DFT results

We ran rev-vdW-DF2 on the band of the Ir-O stretch of O bonded to Ir and Mo (one mode per cell) at the reacting site after the step MoO2Cl* → MoO2* + Cl* (earlier: MoO2Cl2 dissociates at its bond to Cl) on uncovered (111) face of iridium (A_cell = 1.0 nm²) (remark: such values missed their lab check in r2SCAN+rVV10; the product may have lower forms) and found that its harmonic vibrational frequency is 351 1/cm.
When the H interstitial (H_i) in cubic zinc telluride (in the q = -1 charge state) is calculated with hybrid DFT (HSE06) (remark: rough, as an atom is too loosely held to be harmonic), the H self-force constant along the softest principal axis is 1.6 eV/Å², the middle eigenvalue of the on-site force-constant matrix of H is 4.4 eV/Å² and the on-site spring constant k_max of hydrogen in the direction of greatest stiffness is 6.7 eV/Å².
We ran HISS on a Tc-on-Zr substitution (TcZr) in monoclinic zirconium dioxide (total spin moment of 1 μB in the +2 charge state and 2 μB in the +1 charge state) (remark: the host also self-traps holes; such values missed their lab check) and found that its vertical emission energy for recombination of a valence band hole with the defect in charge state +1 is 0.28 eV and its vertical hole photoionization energy of the defect in charge state +2 is 2.46 eV.
When t-phase Hf0.5Zr0.5O2 (P42/nmc) doped with 6.25% Sc (cation-site basis) and 3.12% Cl (anion-site basis) (fully relaxed Hf15Zr15Sc2O62Cl2 supercell, one special quasi-random structure) is calculated with r2SCAN+rVV10 (remark: the tetragonal cell is distorted, and is tetragonal only on average), the ⟨Z*⟩ of Sc is 3.83 e, the ⟨Z*⟩ of Hf is 5.24 e, the ⟨Z*⟩ of Zr is 5.33 e, the ⟨Z*⟩ of O is -2.64 e and the ⟨Z*⟩ of Cl is -1.22 e.